DFT results

Crystal & Symmetry & measured & Method & Formation energy from the elements [eV per atom] \\
\hline
monoclinic AuBr3K & C2/m & - & r²SCAN+rVV10 & -0.93 \\
orthorhombic CN4Si2 & Aea2 & - & r2SCAN meta-GGA & -0.77 \\
PbMnTeO6 & P312 & - & r2SCAN meta-GGA & -1.52 \\
tetragonal FeMnNi2Sb2 & P-4m2 & - & r²SCAN+rVV10 & -0.23 \\
tetragonal Al2BeS4 & I-42m & - & DFT (PBE) & -1.07 \\
NaMgI3 & R-3 & - & r2SCAN meta-GGA & -1.30 \\
rhombohedral As3Lu2Ni14 & R32 & - & r2SCAN meta-GGA & -0.31 \\
hexagonal BaBiRh & P6_3/mmc & - & DFT (PBE) & -0.47 \\
tetragonal GeScTe & P4/nmm & - & DFT (PBE) & -0.79 \\
vacancy-ordered double perovskite Br6Cs2Ti & - & formation enthalpy -1553 kJ/mol & r2SCAN meta-GGA & -1.76 \\
rhombohedral ordered TiSn0.5Ge0.5O3 & R3 & - & r²SCAN+rVV10 & -2.54 \\
rhombohedral Co6Pa7Th2 & R-3 & - & r2SCAN meta-GGA & -0.11 \\